C-site vacancy in the interface region of SiO₂ on a 4H-SiC(1-100) substrate, at a depth of 3.7 Å in the 4H-SiC from interface 1, site bound to 4 Si / HISS (remark: one site in one model; shallow levels aren't counted) / favored charge state with the Fermi energy at the 4H-SiC VBM 2 e / defect charge state with the Fermi level at the conduction band edge of 4H-SiC -2 e
interstitial H defect in the near-interface region of an Al₂O₃/4H-SiC(0001) stack, 3.8 Å into a-Al₂O₃ from interface 2 (C-face 4H-SiC(000-1)/Al₂O₃), coordinated by 2 O in charge state +1, by 1 O in charge state -1 / TASK (remark: one site in one model; shallow levels aren't counted; includes a wider rearrangement of the stack; involves a charge that breaks a bond of the interface's own; the H stays a proton, with its electrons on the stack's own atoms) / favored charge state with the Fermi energy at the 4H-SiC VBM 1 e / defect charge state with the Fermi level at the conduction band edge of 4H-SiC -1 e